When the reaction O-[C6H15Si]* + HfCl4 → O-HfCl3* + [C6H15Si]Cl at a full inhibitor layer of butyl(dimethylamino)dimethylsilane (bound by SiMe2(nBu)(NMe2) + H* → SiC6H15* + C2H7N; 2.5 per nm²) on a-HfO₂ with a surface OH coverage of 6.7 per nm² (1.19 nm² supercell, gas pressure 10 Pa) is calculated with transition-state theory on optB88-vdW//r2SCAN+rVV10 (remark: not checked against measurements; one patch of a glass that a learned potential made; with estimated vibrations), the log10 of the net turnover frequency in s⁻¹ at 150 °C, neglecting competing reactions is -20.2, the log10 of the net turnover frequency in s⁻¹ at 250 °C, neglecting competing reactions is -16.7 and the log10 of the net turnover frequency in s⁻¹ at 350 °C, neglecting competing reactions is -14.4.